Computed values

bilayer of MoSiGeN4 (N-Si-N-Mo-N-Ge-N from the bottom) sliding from AbBcBbA BcCaCcB to AbBcBbA CaAbAaC stacking, stacking order: bottom → top, anions: uppercase by LDA (remark: not checked against measurements) -> lattice constant (fixed at the lone layer's) 2.927 Å, change in the electrostatic potential step (vacuum above minus below) -261.8 mV, switchable 2D polarization (half the magnitude of the change in the vertical dipole per area) 1.159 pC/m, sliding barrier (out of AbBcBbA CaAbAaC stacking) 15.13 meV per unit cell, sliding barrier per area (out of AbBcBbA CaAbAaC stacking) 2.038 meV/Å², sliding barrier (out of AbBcBbA BcCaCcB stacking) 8.73 meV per unit cell